Simulation summary

| compound | space group | functional | heat of formation [eV atom⁻¹] |
|---|---|---|---|
| ordered LiGa₀.₅In₀.₅O₂ | C2/m | GGA-PBEsol | -1.9 |